DFT results

Formula; Symmetry; Method; D(E) averaged from about 0.2 eV below to about 0.2 eV above EF [states/eV per atom]
CdLaSn; P63/mmc; PBEsol+SOC; 0.694